compound; symmetry; case; method; remark; result; measured
ZnLi2GeSe4; Pc; nickel replacing lithium (site 1 of 2), 1 of 8 replaced; DFT-HSE06; -; "lattice constant a 6.600 Å; cell parameter along the b axis 6.902 Å; cell parameter along the c axis 10.50 Å; average nearest-neighbor distance at the 4-coordinate dopant site 2.467 Å; volume change per atom -1.081 %"; -
Ti2Hf3Se9Te; P3m1; neutral titanium monovacancy (next to 6 Se), relative to the pure elements, supercell of 45 atoms; r²SCAN+D3(BJ); -; formation enthalpy 5.17 eV; -
CdSe; P4_2/mnm; -; DFT (LDA); -; calculated lowest direct band-gap energy E_dir 0.435 eV; CdSe (hexagonal, P63mc): band gap 1.74 eV
Ta2O3; R-3; -; DFT-HSE06; -; ΔEf -2.51 eV atom⁻¹; -
FeCo5Al6; Cmmm; (010) surface, 6.0 Å film; PBEsol+SOC; -; magnetic moment 0.25 Bohr magnetons per atom; -
antifluorite Mg2Ge; -; neutral interstitial copper atom, 24-atom host supercell; DFT-r2SCAN; -; largest atomic shift in the host crystal 0.017 Å; -
MnCr5; -; film with its surfaces parallel to the (100) planes, thickness ≈ 13 Å, indexed as {100} in the underlying cubic cell, Ti substituted for the outermost Cr; DFT-r2SCAN; doubtful; magnetic moment 0.08 Bohr magnetons per atom; -
KGeF3; P2_1/m; (010) slab, film 11.2 angstroms in thickness; DFT (LDA); -; calculated electronic band gap 4.33 eV; -
ZnAgPO4; I-4; -; DFT-PBEsol; -; "isotropic shear modulus μ (Hill approximation) 17.57 GPa; E_VRH 49.17 GPa; c11 107.0 GPa; c12 65.87 GPa; c13 74.53 GPa; c33 90.30 GPa"; -
ZrHf2ScN4; P2/m; neutral hafnium monovacancy (site 1 of 2), relative to the pure elements, supercell of 32 atoms; r²SCAN+SOC; doubtful: it includes the strain energy of another functional's geometry; formation enthalpy 2.77 eV; -
Zn3Au2Sc2; C2/m; neutral antisite scandium on the zinc sublattice (6-fold site), relative to the pure elements, supercell of 28 atoms; DFT-PBEsol; -; formation enthalpy 0.04 eV; -
KNaPdS2; Cmc21; -; DFT-PBEsol; -; K0 39 GPa; -